AlNi (Pm$\bar{3}$m), Ta on the Al site (Ta$_{\mathrm{Al}}$)
functional: GGA-PBEsol
remark: not checked against measurements
E$_f$ − E$_f$,min for Ta sites, Ni-rich limit bounded by zero native defect formation energy: 0.00 eV
E$_f$ − E$_f$,min for Ta sites, Al-rich limit bounded by zero native defect formation energy: 0.00 eV
formation energy relative to the most stable Ta site, at the midpoint of the chemical potential range: 0.00 eV